amorphous HfO2 with 6.7 OH per nm², H2O adsorbed on a full inhibitor layer of pivalic acid (bound by tBuCOOH + OH* → C5H9O2* + H2O; 3.3 per nm²), 1.19 nm² cell by r2SCAN+rVV10 (remark: one patch of a glass that a learned potential made) -> d_min(O_molecule–Hf_surface) 2.34 Å, d_min(H_molecule–O_surface) 1.87 Å, total Bader charge of the adsorbed molecule 0.02 e